First-principles data

At the ωB97X-D3(BJ) level, gaseous ZrF4(C2H4)⁻ (doublet, anion of: (ethylene)tetrafluorozirconium) shows an energy of zero-point vibrations of 1.597 eV.
According to ωB97X-D3(BJ), gaseous GeH2Ph⁻ (singlet, anion of: dihydrido(phenyl)germanium) has an energy of zero-point vibrations of 2.816 eV.